Computed values

When Al1 Ge1 Te3 [R-3] (temperature: 300, doping: 19) is calculated with scattering in proportion to the density of states in r2SCAN with spin-orbit coupling, the Seebeck coefficient with 10¹⁹ electrons per cm³ at 300 K, with scattering in proportion to the density of states is -269 μV/K and the Seebeck coefficient with 10¹⁹ holes per cm³ at 300 K, with scattering in proportion to the density of states is 180 μV/K. When K1 Ta1 Te2 [P6_3/mmc] (temperature: 300, doping: 19) is calculated with scattering in proportion to the density of states in r2SCAN, the Seebeck coefficient with 10¹⁹ electrons per cm³ at 300 K, with scattering in proportion to the density of states is -416 μV/K and the Seebeck coefficient with 10¹⁹ holes per cm³ at 300 K, with scattering in proportion to the density of states is 292 μV/K. We ran scattering in proportion to the density of states in r2SCAN on Zn2GeS4 [I-4] (temperature: 300, doping: 19) and found that its Seebeck coefficient with 10¹⁹ electrons per cm³ at 300 K, with scattering in proportion to the density of states is -91 μV/K and its Seebeck coefficient with 10¹⁹ holes per cm³ at 300 K, with scattering in proportion to the density of states is 349 μV/K. When Ca1 Hg1 O2 [R-3m] (temperature: 300, bands: hse06, doping: 19) is calculated with Boltzmann transport with scattering in proportion to the density of states (r2SCAN's bands fitted to HSE06's, with spin-orbit coupling), the Seebeck coefficient with 10¹⁹ electrons per cm³ at 300 K, with scattering in proportion to the density of states is -355 μV/K and the Seebeck coefficient with 10¹⁹ holes per cm³ at 300 K, with scattering in proportion to the density of states is 283 μV/K. When gamma-PdCl2 (temperature: 300, bands: hse06, doping: 19) is calculated with Boltzmann transport with scattering in proportion to the density of states (r2SCAN's bands fitted to HSE06's, with spin-orbit coupling), the Seebeck coefficient with 10¹⁹ electrons per cm³ at 300 K, with scattering in proportion to the density of states is -270 μV/K and the Seebeck coefficient with 10¹⁹ holes per cm³ at 300 K, with scattering in proportion to the density of states is 299 μV/K. When Ag3 Nb1 S4 [P-43m] (temperature: 300, bands: hse06, doping: 19) is calculated with Boltzmann transport with scattering in proportion to the density of states (r2SCAN's bands fitted to HSE06's, with spin-orbit coupling), the Seebeck coefficient with 10¹⁹ electrons per cm³ at 300 K, with scattering in proportion to the density of states is -377 μV/K and the Seebeck coefficient with 10¹⁹ holes per cm³ at 300 K, with scattering in proportion to the density of states is 242 μV/K. When defect chalcopyrite ZnGa2S4 [I-4] (temperature: 300, doping: 19) is calculated with scattering in proportion to the density of states in r2SCAN, the Seebeck coefficient with 10¹⁹ electrons per cm³ at 300 K, with scattering in proportion to the density of states is -97 μV/K and the Seebeck coefficient with 10¹⁹ holes per cm³ at 300 K, with scattering in proportion to the density of states is 413 μV/K.